{"formula": "Rb3I2ClF6", "sg": "No. 12", "xc": "HSE06", "calculated band gap Eg [eV]": 3.8}
{"formula": "Zn2MgSeTe2", "sg": "No. 119", "xc": "HSE06", "remark": "doubtful: two programs disagree under PBEsol", "lattice constant c [Å]": 18.43}